Calculated properties

Mo₃Hg₂I₇Br (No. 2) / HSE / calculated E_gap: 2.3 eV
Ga₆AgBr₆Cl₅ (No. 1) / evGW0 / calculated E_gap: 3.0 eV